Computed values

Task: estimate the DFT (r2SCAN) result for tetragonal HfTiGe2O8 (#119).
Answer: band gap Eg neglecting spin-orbit coupling (r2SCAN) 3.22 eV

Q: What does DFT (r2SCAN) give for cubic perovskite RbPbF3 (Pm-3m)?
A: The shear modulus G is 15.9 GPa, the E-modulus is 42.7 GPa, the Poisson coefficient is 0.34, the crystallographic density Dx is 5.26 g/cc, the hydrostatic bulk modulus is 45.3 GPa and the universal anisotropy index A^U is 4.3.